Bi3 Hf4 Ir4 Sb1 (P4̄3m) was studied in r2SCANh, where its excess enthalpy over a mechanical mixture of F4̄3m HfIrSb and F4̄3m HfIrBi equals 1.259 meV per atom.